1. Gd2O3 [Ia-3], Hf substituting for Gd (site 1 of 2), 1 in 16: HSE06 calculated max. energy gap near EF 4.734 eV, calculated energy gap between occupied and unoccupied states 0.000 eV; vs measured: undoped Gd2O3 (cubic, Ia-3): band gap 5.4 eV
2. F6 Sr1 Te1 [C2/m]: PET-MAD-S 1.6 (machine-learned potential) atomic volume 21 Å³/atom
3. BaSr3Zn2 [C2/m], (110) surface, 8.6 Å film: HSE06 workfunction 2.6 eV
4. Mn3 Si2 Te6 [P-31c], neutral antisite Te on the Si sublattice, supercell of 44 atoms: HSE06 (remark: not the ground state) calculated energy gap between occupied and unoccupied states 0.000 eV, total spin magnetic moment of the cell 60 μ_B, largest on-site spin moment 4.694 μ_B
5. Ag2Au6Ga2Sb [Cm]: HSE06 formation energy -0.1 eV/atom
6. Na1 P3 Zn4 [C2/m]: GGA-PBEsol atomic volume 18 Å³/atom
7. Br2 Ga21 In3 S12 Te10 [P3], close dopant pair: PBEsol+D3(BJ) (remark: doubtful: it includes the strain energy of another functional's geometry) pair interaction energy E_int (negative values indicate attraction) 0.146 eV
8. Hf4 Pt1 Se6 Te4 [P3m1], neutral antisite Pt on the Se sublattice (site 4 of 6), supercell of 45 atoms: rev-vdW-DF2 mean density of states in a window of roughly ±0.4 eV centred on EF 0.189 states/eV per atom
9. Al4 Ce1 Ni1 [Cmcm]: HSE06 (remark: doubtful: the average over energy may be far from the value at the Fermi level itself, and can even change the other way) mean density of states in a window of roughly ±0.4 eV centred on EF 0.504 states/eV per atom
10. As7 Ga8 P1 [Fmm2], neutral antisite P on the As sublattice (site 1 of 3), pure-element reservoirs, 32-atom supercell: GGA-PBEsol energy of formation -0.1 eV
11. Mn2Fe3Pd3Ni2 [P4mm], (110) surface, 5.7 Å film: GGA-PBEsol (remark: not the ground state) workfunction 4.6 eV
12. Ca1 Ga2 O6 Sn1 [R-3]: r²SCAN formation energy -2.3 eV/atom
13. Mg1 Pt1 Sn1(10-10) [P-62m], film thickness 10.7 Å: HSE06 calculated energy band gap 0.0 eV
14. Ge2 Si1 [Cm], substitutional In on the Ge site (next to 2 Ge and 2 Si), 1-in-24 replacement: GGA-PBEsol (remark: doubtful: it relaxed to a cell whose proportions differ from the given one's by over 8%) calculated energy gap between occupied and unoccupied states 0.000 eV
15. Al1 Nb1 Ni2 [P6₃/mmc], neutral antisite Ni on the Nb sublattice, supercell of 32 atoms: LDA mean density of states in a window of roughly ±0.4 eV centred on EF 0.648 states/eV per atom
16. Ta2Nb3VN6 [P-6m2], Pb substituting for Nb (site 2 of 2), 1 in 12: r²SCAN mean density of states in a window of roughly ±0.4 eV centred on EF 0.281 states/eV per atom